First-principles data

Task: estimate the PBEsol result for substitutional Cl–V_Ru pair diffusion along the Σ3 (112)[1-10] symmetric tilt grain boundary in CsCl-type RuAl (remark: not checked against measurements).
Answer: segregation energy from the same defect in bulk RuAl (negative if bound) -1.58 eV